Calculated properties

ScInAlGaO6 (Cm, no. 8) by PBEsol -> ΔE_mix vs. Cm In2AlGaO6 and Cm Sc2AlGaO6 5.983 meV atom⁻¹